Relaxed structures from a DFT study of Zn on Hf's site near the interface of amorphous HfO2 on amorphous InGa3Zn2O8

They can include metastable forms and reference structures, such as a clean host or a free molecule. Learned potentials proposed many of the starting structures, and made any amorphous part.

A periodic cell (Ga30Hf39In10O160Zn21, charge -2), relaxed in r2SCAN:
260
Lattice="11 0 0 0 11 0 0 0 25.96" pbc="T T T"
O 6.234 8.428 0.02
Ga 0.844 4.86 0.168
O 0.642 1.357 0.374
Ga 1.795 9.368 0.54
O 4.258 0 0.658
O 4.499 5.77 0.735
O 0.489 8.086 0.834
O 10.254 5.837 0.941
O 3.422 8.465 0.913
Zn 4.757 1.897 0.979
In 9.749 2.437 1.097
O 7.688 9.974 1.318
Zn 7.278 0.861 1.702
O 1.817 5.516 1.656
O 7.168 5.861 1.693
Zn 7.069 7.975 1.776
In 9.786 9.806 1.814
O 1.049 10.378 1.929
Ga 1.41 1.293 2.135
O 6.213 2.614 2.124
Zn 5.707 4.572 2.069
Ga 4.499 9.773 2.081
O 3.161 2.036 2.189
Ga 0.497 6.774 2.259
O 9.019 7.783 2.317
O 0.594 3.034 2.393
O 9.362 0.848 2.462
O 8.874 3.709 2.542
Ga 8.883 5.595 2.508
In 3.464 6.771 2.463
Zn 2.629 3.855 2.691
O 5.232 8.079 2.857
O 5.765 0.053 2.981
O 1.7 7.843 3.159
O 4.245 4.905 3.364
O 10.582 5.79 3.548
O 3.341 10.155 3.465
Zn 7.547 2.827 3.624
Zn 4.046 0.999 3.715
Ga 1.502 9.65 3.73
Ga 0.184 4.072 3.904
O 10.338 9.614 3.957
O 1.188 0.734 4.067
O 8.159 6.044 4.248
Ga 6.76 10.624 4.449
In 10.104 0.776 4.503
O 1.918 4.312 4.546
In 9.093 7.923 4.481
Ga 5.475 7.853 4.713
O 7.132 8.86 4.661
O 8.025 0.967 4.893
O 3.497 6.916 4.866
O 10.262 2.947 5.023
O 6.557 3.543 5.058
Ga 3.493 5.065 5.167
O 3.669 1.897 5.311
Ga 7.233 5.15 5.516
O 1.687 9.333 5.606
O 5.912 6.394 5.708
O 5.901 0.191 5.972
In 1.936 1.053 6.07
Zn 5.036 2.876 6.192
Ga 2.825 8.032 6.161
O 9.812 7.833 6.425
O 4.647 8.656 6.35
O 10.841 0.227 6.524
Zn 0.097 9.225 6.748
Ga 7.475 1.071 6.75
Ga 10.506 3.35 6.803
O 4.081 4.525 6.836
O 8.052 5.105 7.177
Ga 4.849 10.322 7.167
O 1.072 2.511 7.319
O 10.669 5.1 7.252
Zn 5.723 7.163 7.428
O 6.321 2.281 7.539
O 9.105 2.261 7.492
O 3.136 10.915 7.47
Ga 9.214 6.531 7.596
O 2.155 7.397 7.743
O 8.349 10.681 7.688
Ga 9.937 0.598 8.135
O 7.487 7.535 8.206
Zn 1.027 5.829 8.319
In 7.713 3.562 8.623
O 0.59 9.687 8.645
O 5.881 10.283 8.657
Ga 4.216 4.64 8.808
Ga 7.552 9.32 8.824
O 4.63 6.647 8.912
Zn 1.851 2.562 9.01
Ga 2.345 10.261 9.014
O 3.819 2.832 9.118
Zn 5.462 1.602 9.217
O 10.319 6.831 9.166
O 6.043 4.587 9.533
Ga 2.948 7.344 9.52
O 2.479 5.415 9.615
O 3.575 9.124 9.804
O 10.003 0.897 9.924
O 1.99 0.722 10.007
O 7.232 1.969 10.022
Ga 10.85 8.63 10.012
O 9.054 9.153 9.976
O 8.899 4.218 10.239
In 6.392 6.561 10.231
O 6.549 8.727 10.516
Ga 9.649 5.837 10.629
O 1.438 7.735 10.644
O 4.809 0.685 10.741
O 1.249 3.116 10.725
Ga 5.079 9.887 10.744
Ga 8.45 0.945 10.995
Zn 0.504 0.273 11.121
In 3.28 1.937 11.335
O 8.238 6.778 11.254
Zn 7.34 3.446 11.507
Ga 1.935 4.733 11.504
Ga 8.168 8.669 11.644
O 3.653 3.969 11.696
O 0.039 5.277 11.659
O 0.042 9.491 11.812
O 5.101 6.618 11.896
In 10.411 3.157 11.991
O 8.096 10.515 12.086
O 8.608 2.237 12.262
Ga 1.129 8.031 12.533
Ga 4.788 4.981 12.65
O 5.109 9.684 12.627
O 10.949 1.194 12.689
O 6.365 4.107 12.94
O 2.203 6.208 12.88
O 2.732 0.858 12.989
Zn 5.731 7.891 13.209
O 1.244 3.627 13.268
O 10.658 7.32 13.41
O 7.648 8.263 13.439
Zn 3.541 10.201 13.595
Zn 10.076 10.695 13.618
O 9.647 4.279 13.817
Zn 7.024 10.363 13.751
Hf 0.261 5.486 13.888
O 2.259 8.56 13.976
Hf 1.289 1.754 14.183
O 4.478 5.19 14.472
Hf 3.226 6.767 14.736
Zn 8.494 6.928 14.702
O 5.142 2.112 14.776
O 8.651 10.857 14.843
O 0.666 10.81 14.867
Hf 6.155 3.792 15.006
O 4.933 7.925 14.97
O 1.674 5.583 15.425
O 7.802 2.568 15.539
O 7.459 5.338 15.509
O 3.42 10.388 15.539
O 6.141 10.693 15.509
O 2.65 2.101 15.646
O 0.046 2.551 15.586
O 10.12 5.927 15.681
Hf 9.361 3.883 15.824
Hf 1.573 9.516 16.022
Hf 4.426 1.006 16.163
O 7.753 7.882 16.306
Hf 8.017 0.712 16.476
Hf 5.978 8.871 16.507
O 2.622 7.651 16.601
O 10.938 8.207 16.727
O 5.591 4.072 16.983
Hf 1.63 3.007 17.134
Hf 0.675 6.286 17.085
O 10.95 4.185 17.244
O 9.739 10.543 17.385
O 6.048 1.301 17.56
Hf 6.882 5.753 17.637
O 5.321 7.247 17.616
O 8.456 4.444 17.677
Hf 9.132 8.6 17.693
O 7.393 9.964 17.776
O 2.075 10.195 17.819
O 9.169 1.947 17.87
O 3.478 2.01 17.962
O 2.161 4.862 18.067
O 4.86 9.787 18.063
Hf 3.568 8.129 18.446
O 0.872 1.76 18.506
Hf 5.285 3.008 18.724
O 8.187 6.98 18.719
Hf 9.898 3.709 18.928
O 10.703 5.867 18.94
O 1.573 7.58 18.998
Hf 10.055 0.521 19.068
Hf 6.315 0.008 19.31
Hf 2.62 0.526 19.295
O 6.008 4.91 19.359
O 10.088 8.562 19.516
O 3.749 6.574 19.737
O 6.833 2.18 19.813
Hf 1.693 5.653 19.915
O 4.579 0.946 20.011
O 3.13 9.505 20.11
O 8.323 10.858 20.093
O 0.705 10.866 20.17
O 0.635 3.928 20.327
O 8.752 4.62 20.294
O 9.758 2.123 20.431
O 4.207 3.491 20.416
Hf 9.397 6.585 20.409
Hf 0.9 8.848 20.523
O 6.101 9.787 20.964
O 2.317 1.68 21.087
Hf 4.721 5.382 21.114
Hf 7.557 3.298 21.301
O 0.338 6.867 21.29
O 8.027 7.761 21.345
Hf 0.476 2.287 21.482
O 2.592 5.592 21.742
Hf 8.095 9.706 21.792
Hf 4.303 9.07 21.865
O 10.248 9.504 21.949
Hf 4.171 2.049 21.954
O 6.591 4.952 21.978
O 5.259 7.229 22.025
O 2.248 8.467 22.166
O 6.184 2.165 22.519
O 9.08 5.759 22.517
O 4.178 10.994 22.514
O 8.665 2.814 22.933
O 4.203 3.994 22.883
Hf 7.2 6.734 22.949
O 0.424 3.47 23.1
Hf 1.59 6.78 23.052
O 0.414 0.942 23.215
O 7.152 8.771 23.487
O 8.653 10.802 23.501
Hf 9.641 4.379 23.838
Hf 10.646 10.172 23.754
O 3.142 1.741 24.016
O 0.297 8.223 23.98
O 4.244 8.954 24.011
Hf 7.079 2.23 24.406
O 3.065 6.383 24.403
O 0.269 5.802 24.5
O 5.756 5.99 24.459
Hf 3.903 10.895 24.547
Hf 1.245 2.197 24.639
O 6.05 0.34 24.699
Hf 4.113 4.505 24.752
O 8.397 6.711 24.774
O 1.899 10.308 24.942
O 7.997 3.983 25.02
Hf 7.473 9.972 25.142
O 5.396 3.034 25.401
O 2.301 3.846 25.445
Hf 10.157 7.372 25.396
Hf 4.596 7.475 25.351
O 10.645 3.506 25.516
O 9.585 9.448 25.514
Zn 7.173 5.523 25.79
O 8.195 1.326 25.89

A periodic cell (Ga30Hf39In10O160Zn21, charge -2), relaxed in r2SCAN:
260
Lattice="11 0 0 0 11 0 0 0 25.96" pbc="T T T"
O 6.253 8.372 0.024
Ga 0.843 4.823 0.202
O 0.613 1.321 0.374
Ga 1.8 9.332 0.543
O 4.501 5.729 0.741
O 4.25 10.972 0.66
O 0.511 8.04 0.813
O 3.434 8.435 0.912
Zn 4.752 1.872 0.976
O 10.252 5.81 0.961
In 9.712 2.426 1.086
O 7.676 9.946 1.33
Zn 7.266 0.843 1.699
O 1.821 5.502 1.675
O 7.168 5.849 1.71
Zn 7.074 7.954 1.789
In 9.778 9.801 1.809
O 1.04 10.353 1.919
Ga 1.398 1.289 2.114
O 6.211 2.599 2.133
Zn 5.71 4.55 2.081
Ga 4.498 9.755 2.079
O 3.153 2.019 2.168
Ga 0.499 6.765 2.265
O 9.034 7.772 2.314
O 9.35 0.84 2.449
O 0.59 3.041 2.367
Ga 8.886 5.586 2.521
In 3.466 6.751 2.466
O 8.876 3.701 2.554
Zn 2.634 3.831 2.694
O 5.239 8.069 2.847
O 5.762 0.045 2.961
O 1.7 7.845 3.15
O 4.246 4.877 3.365
O 3.346 10.153 3.464
Zn 7.544 2.825 3.633
O 10.582 5.791 3.56
Zn 4.052 0.997 3.703
Ga 1.502 9.659 3.711
Ga 0.179 4.069 3.884
O 1.189 0.755 4.034
O 10.321 9.629 3.953
O 8.161 6.051 4.263
Ga 6.765 10.648 4.432
In 10.103 0.785 4.481
In 9.09 7.932 4.478
O 1.908 4.29 4.55
Ga 5.487 7.868 4.694
O 7.133 8.885 4.657
O 3.501 6.892 4.83
O 8.027 0.998 4.869
O 10.273 2.942 5.011
O 6.586 3.555 5.083
O 3.67 1.999 5.238
Ga 3.489 5.042 5.156
Ga 7.235 5.172 5.545
O 1.658 9.331 5.565
O 5.91 6.42 5.704
O 5.873 0.278 5.906
In 1.918 1.22 6.014
Ga 2.804 8.037 6.076
Zn 5.056 2.884 6.191
O 4.616 8.699 6.285
O 9.778 7.891 6.43
O 10.864 0.301 6.491
Ga 7.479 1.13 6.722
Zn 0.079 9.281 6.698
Ga 10.462 3.396 6.785
O 4.086 4.53 6.827
Ga 4.801 10.381 7.076
O 8.023 5.147 7.223
O 10.626 5.157 7.159
O 1.048 2.604 7.338
O 3.105 0.034 7.368
Zn 5.678 7.223 7.401
O 9.088 2.314 7.5
O 6.329 2.311 7.56
Ga 9.186 6.582 7.595
O 2.123 7.402 7.646
O 8.371 10.751 7.648
Ga 9.967 0.646 8.113
Zn 1.001 5.864 8.203
O 7.442 7.603 8.178
O 5.887 10.383 8.523
O 0.576 9.753 8.585
In 7.694 3.6 8.689
Ga 4.237 4.662 8.779
Ga 7.537 9.403 8.768
O 4.606 6.692 8.889
Ga 2.312 10.372 8.907
Zn 1.81 2.62 9.035
O 3.82 2.851 9.119
O 10.336 6.834 9.138
Zn 5.578 1.474 9.184
Ga 2.921 7.413 9.394
O 6.026 4.658 9.504
O 2.444 5.446 9.505
O 3.57 9.189 9.541
O 10.107 1 9.894
Ga 10.855 8.666 9.944
O 9.071 9.216 9.865
O 2.026 0.777 10.003
O 7.263 2.014 10.089
In 6.441 6.651 10.151
O 8.864 4.252 10.316
O 6.546 8.879 10.464
Ga 9.673 5.853 10.632
O 1.464 7.769 10.569
O 4.868 0.663 10.729
Ga 4.945 9.852 10.707
O 1.319 3.179 10.807
Ga 8.536 0.997 10.945
O 8.287 6.885 11.126
Zn 0.553 0.344 11.15
In 3.416 2.066 11.193
Ga 1.966 4.928 11.339
O 3.642 4.128 11.631
Ga 8.162 8.789 11.576
Zn 7.501 3.502 11.713
O 0.085 5.306 11.663
O 0.107 9.526 11.717
O 5.272 6.681 11.87
In 10.582 3.122 12.134
O 8.391 10.578 12.057
O 8.776 2.211 12.296
O 4.568 9.335 12.414
Ga 4.881 5.069 12.517
Ga 1.162 8.116 12.491
O 2.151 6.356 12.815
O 0.221 1.161 12.872
O 3.113 1.104 12.975
O 6.28 4.012 13.038
Zn 5.823 8.072 13.21
O 7.703 8.278 13.293
O 10.649 7.421 13.396
Zn 9.87 10.654 13.387
O 1.264 3.643 13.507
Zn 3.661 10.317 13.685
O 9.676 4.355 13.764
Hf 0.29 5.548 13.874
O 2.154 8.669 14.064
Hf 1.719 1.817 14.199
O 4.275 5.25 14.312
Zn 8.996 7.614 14.531
Hf 3.189 6.956 14.689
Zn 7.095 0.806 14.783
O 5.623 2.008 14.89
O 8.597 10.751 14.942
O 4.964 7.87 14.953
O 0.108 10.498 15.017
Hf 5.603 3.987 15.099
O 1.68 5.724 15.384
O 5.579 10.491 15.432
O 2.849 10.975 15.36
O 8.598 2.337 15.453
O 3.097 2.677 15.588
O 7.165 5.119 15.627
O 10.101 6.049 15.618
Hf 9.015 4.236 15.73
O 0.596 1.859 15.91
Hf 9.818 0.843 16.124
O 7.921 7.922 16.145
Hf 1.442 9.501 16.064
Hf 4.418 1.027 16.207
Hf 6.094 8.83 16.48
O 2.679 7.756 16.583
O 10.949 8.141 16.776
O 10.904 4.064 16.965
O 5.353 3.967 17.108
Hf 0.636 6.23 17.06
Hf 1.765 2.993 17.193
O 5.388 7.176 17.57
O 9.99 10.4 17.596
O 5.853 1.197 17.665
O 8.402 4.337 17.707
Hf 9.076 8.515 17.748
Hf 6.772 5.619 17.815
O 2.094 10.177 17.831
O 7.397 9.691 17.936
O 9.431 1.828 17.965
O 3.395 1.876 17.965
O 2.105 4.85 18.04
O 4.862 9.684 18.049
Hf 3.595 8.091 18.437
O 0.95 1.86 18.723
O 8.154 6.869 18.696
Hf 5.216 2.843 18.843
Hf 9.986 3.643 18.846
O 10.688 5.761 18.869
O 1.585 7.529 18.997
Hf 6.313 10.912 19.241
Hf 9.98 0.441 19.309
Hf 2.565 0.486 19.348
O 5.999 4.78 19.46
O 10.069 8.414 19.574
O 3.771 6.48 19.711
O 6.848 2.099 19.83
Hf 1.716 5.636 19.924
O 4.548 0.924 20.04
O 3.133 9.427 20.121
O 8.779 4.525 20.231
O 0.698 10.776 20.207
O 8.268 10.8 20.165
O 4.1 3.439 20.448
O 0.628 3.957 20.365
Hf 9.402 6.488 20.413
O 9.731 2.115 20.538
Hf 0.895 8.762 20.531
O 6.066 9.714 20.972
O 2.296 1.599 21.196
Hf 4.699 5.311 21.177
Hf 7.621 3.224 21.291
O 0.348 6.782 21.278
O 8.002 7.664 21.331
Hf 0.493 2.329 21.511
O 2.602 5.568 21.758
Hf 8.035 9.605 21.825
Hf 4.293 9.018 21.867
O 10.199 9.463 21.947
Hf 4.163 1.986 21.992
O 6.603 4.87 21.994
O 5.248 7.159 22.041
O 2.223 8.415 22.181
O 6.188 2.117 22.519
O 9.096 5.674 22.461
O 4.163 10.936 22.529
O 4.204 3.957 22.91
Hf 7.202 6.637 22.939
O 8.654 2.795 22.994
O 0.425 3.475 23.14
Hf 1.581 6.73 23.077
O 0.366 0.927 23.24
O 7.174 8.669 23.525
O 8.612 10.749 23.506
Hf 10.606 10.143 23.742
Hf 9.604 4.38 23.898
O 3.135 1.699 24.041
O 0.26 8.182 23.963
O 4.246 8.903 24.02
Hf 7.072 2.181 24.404
O 3.066 6.344 24.415
O 0.279 5.775 24.533
O 5.764 5.938 24.472
Hf 1.23 2.165 24.649
Hf 3.885 10.845 24.556
O 6.032 0.291 24.697
O 8.458 6.52 24.73
Hf 4.105 4.461 24.784
O 1.891 10.263 24.943
O 7.995 3.901 25.106
Hf 7.456 9.939 25.16
O 5.39 2.99 25.406
Hf 10.153 7.34 25.405
Hf 4.607 7.434 25.351
O 10.644 3.481 25.532
O 2.298 3.805 25.478
O 9.565 9.399 25.518
Zn 7.158 5.463 25.816
O 8.183 1.252 25.886

A periodic cell (Ga30Hf39In10O160Zn21, charge -1, net moment 1 μB), relaxed in r2SCAN:
260
Lattice="11 0 0 0 11 0 0 0 25.96" pbc="T T T"
O 6.262 8.372 0.015
Ga 0.844 4.821 0.208
O 0.614 1.319 0.373
Ga 1.803 9.333 0.544
O 4.502 5.725 0.734
O 4.256 10.972 0.656
O 0.521 8.033 0.807
O 3.438 8.437 0.91
Zn 4.755 1.871 0.981
O 10.255 5.809 0.959
In 9.712 2.426 1.087
O 7.677 9.946 1.326
Zn 7.268 0.842 1.704
O 1.824 5.501 1.678
O 7.169 5.852 1.71
Zn 7.075 7.956 1.788
In 9.779 9.803 1.811
O 1.038 10.352 1.919
Ga 1.399 1.289 2.114
O 6.214 2.6 2.133
Zn 5.714 4.551 2.087
Ga 4.499 9.758 2.082
O 3.153 2.018 2.168
Ga 0.501 6.766 2.266
O 9.037 7.774 2.312
O 9.346 0.841 2.447
O 0.588 3.04 2.364
Ga 8.887 5.586 2.523
In 3.466 6.752 2.467
O 8.875 3.702 2.552
Zn 2.638 3.83 2.697
O 5.238 8.069 2.846
O 5.763 0.046 2.964
O 1.702 7.847 3.15
O 4.247 4.88 3.366
O 3.345 10.156 3.464
Zn 7.545 2.829 3.634
O 10.583 5.791 3.56
Zn 4.054 1 3.703
Ga 1.503 9.659 3.712
Ga 0.181 4.069 3.881
O 1.188 0.756 4.034
O 10.32 9.63 3.957
O 8.162 6.052 4.265
Ga 6.764 10.649 4.438
In 10.102 0.787 4.479
In 9.085 7.935 4.476
O 1.909 4.282 4.554
Ga 5.484 7.868 4.694
O 7.129 8.886 4.661
O 3.498 6.891 4.835
O 8.029 0.997 4.873
O 10.269 2.945 5.01
O 6.592 3.551 5.093
O 3.676 1.998 5.241
Ga 3.488 5.041 5.159
Ga 7.232 5.174 5.546
O 1.655 9.331 5.569
O 5.909 6.422 5.708
O 5.881 0.278 5.92
In 1.918 1.226 6.007
Ga 2.797 8.033 6.08
Zn 5.059 2.886 6.194
O 4.611 8.697 6.29
O 9.765 7.897 6.434
O 10.856 0.306 6.494
Ga 7.488 1.139 6.722
Zn 0.068 9.29 6.687
Ga 10.46 3.397 6.781
O 4.088 4.533 6.834
Ga 4.795 10.381 7.073
O 8.013 5.153 7.23
O 10.619 5.157 7.171
O 1.047 2.607 7.332
O 3.101 0.041 7.367
Zn 5.671 7.227 7.401
O 9.09 2.316 7.509
O 6.333 2.313 7.569
Ga 9.187 6.58 7.59
O 2.112 7.404 7.654
O 8.364 10.762 7.675
Ga 9.972 0.647 8.124
Zn 0.997 5.861 8.211
O 7.43 7.603 8.2
O 5.866 10.368 8.539
O 0.556 9.773 8.588
In 7.698 3.604 8.691
Ga 4.243 4.673 8.781
Ga 7.531 9.405 8.773
O 4.602 6.689 8.896
Ga 2.301 10.374 8.895
Zn 1.814 2.631 9.021
O 3.819 2.864 9.12
O 10.321 6.843 9.142
Zn 5.594 1.456 9.175
Ga 2.908 7.41 9.4
O 6.032 4.655 9.533
O 2.434 5.459 9.531
O 3.551 9.186 9.538
O 10.107 1.004 9.913
Ga 10.843 8.68 9.942
O 9.062 9.221 9.885
O 2.04 0.783 9.999
O 7.268 2.008 10.099
In 6.439 6.659 10.152
O 8.873 4.242 10.33
O 6.545 8.889 10.485
Ga 9.659 5.862 10.625
O 1.437 7.79 10.574
O 4.887 0.669 10.734
Ga 4.934 9.856 10.682
O 1.303 3.183 10.789
Ga 8.535 0.983 10.96
Zn 0.575 0.369 11.153
In 3.438 2.073 11.164
O 8.277 6.884 11.159
Ga 1.956 4.915 11.363
O 3.641 4.127 11.645
Ga 8.156 8.788 11.585
Zn 7.457 3.465 11.689
O 0.061 5.311 11.673
O 0.106 9.557 11.748
O 5.276 6.691 11.882
In 10.552 3.128 12.071
O 8.417 10.569 12.09
O 8.759 2.206 12.309
O 4.523 9.337 12.386
Ga 4.886 5.074 12.514
Ga 1.142 8.114 12.484
O 2.137 6.372 12.814
O 0.23 1.189 12.887
O 3.101 1.124 12.957
O 6.278 4.011 13.046
Zn 5.794 8.108 13.199
O 7.681 8.296 13.314
Zn 9.936 10.632 13.349
O 1.318 3.715 13.427
O 10.618 7.419 13.394
Zn 3.563 10.308 13.622
O 9.734 4.254 13.816
Hf 0.27 5.552 13.868
Hf 1.747 1.935 14.142
O 2.123 8.672 14.059
O 4.286 5.279 14.32
Zn 8.98 7.592 14.537
Hf 3.174 6.966 14.679
Zn 7.114 0.899 14.922
O 5.592 2.025 14.903
O 8.598 10.785 14.927
O 4.931 7.939 14.951
O 0.035 10.429 15.027
Hf 5.608 4.01 15.104
O 1.658 5.733 15.372
O 5.725 10.552 15.415
O 2.89 10.907 15.366
O 8.485 2.258 15.474
O 3.097 2.668 15.589
O 7.194 5.109 15.622
O 10.057 6.024 15.619
Hf 9.026 4.201 15.749
O 0.592 1.859 15.842
Hf 9.863 0.832 16.145
O 7.927 7.932 16.145
Hf 1.439 9.474 16.08
Hf 4.405 1.006 16.217
Hf 6.106 8.829 16.476
O 2.667 7.754 16.579
O 10.939 8.115 16.778
O 10.896 4.041 16.956
O 5.357 3.985 17.11
Hf 0.625 6.212 17.066
Hf 1.762 2.981 17.195
O 5.402 7.177 17.568
O 9.998 10.391 17.59
O 5.863 1.205 17.653
O 8.401 4.311 17.711
Hf 6.779 5.608 17.83
Hf 9.074 8.503 17.766
O 2.063 10.181 17.826
O 9.453 1.822 17.949
O 7.393 9.681 17.948
O 3.401 1.866 17.956
O 2.1 4.834 18.024
O 4.836 9.707 17.971
Hf 3.602 8.081 18.432
O 0.954 1.839 18.689
O 8.163 6.856 18.695
Hf 5.222 2.842 18.843
Hf 9.994 3.636 18.868
O 10.686 5.743 18.868
O 1.591 7.516 18.987
Hf 6.326 10.928 19.247
Hf 9.994 0.433 19.314
Hf 2.576 0.477 19.352
O 6.018 4.766 19.471
O 10.075 8.408 19.575
O 3.776 6.461 19.695
O 6.856 2.088 19.823
Hf 1.726 5.627 19.926
O 4.555 0.92 20.027
O 3.151 9.418 20.098
O 8.786 4.516 20.238
O 0.709 10.767 20.205
O 8.28 10.802 20.16
O 4.106 3.436 20.446
O 0.643 3.939 20.352
Hf 9.408 6.481 20.429
O 9.752 2.107 20.524
Hf 0.902 8.753 20.53
O 6.071 9.716 20.956
O 2.298 1.6 21.178
Hf 4.7 5.309 21.19
Hf 7.606 3.228 21.297
O 0.358 6.772 21.269
O 8.004 7.662 21.324
Hf 0.498 2.323 21.529
O 2.608 5.567 21.755
Hf 8.045 9.603 21.825
Hf 4.301 9.018 21.869
O 10.208 9.459 21.941
Hf 4.16 1.99 22.003
O 6.604 4.872 22.001
O 5.25 7.16 22.032
O 2.231 8.412 22.167
O 6.186 2.117 22.511
O 9.102 5.68 22.456
O 4.164 10.937 22.521
O 4.205 3.959 22.911
Hf 7.207 6.641 22.944
O 8.655 2.803 22.983
O 0.43 3.48 23.14
Hf 1.586 6.729 23.084
O 0.373 0.927 23.238
O 7.181 8.671 23.517
O 8.622 10.747 23.5
Hf 10.615 10.14 23.743
Hf 9.604 4.386 23.904
O 3.136 1.699 24.029
O 0.267 8.179 23.958
O 4.251 8.904 24.014
Hf 7.072 2.179 24.405
O 3.072 6.346 24.409
O 0.283 5.774 24.532
O 5.77 5.941 24.469
Hf 3.887 10.844 24.555
O 6.034 0.289 24.685
Hf 1.232 2.167 24.655
O 8.467 6.507 24.725
Hf 4.109 4.464 24.793
O 1.893 10.262 24.941
O 7.996 3.896 25.106
Hf 7.462 9.944 25.16
O 5.391 2.985 25.402
Hf 10.159 7.34 25.406
Hf 4.613 7.437 25.354
O 10.645 3.48 25.53
O 2.301 3.806 25.478
O 9.572 9.397 25.514
Zn 7.161 5.461 25.817
O 8.181 1.246 25.879
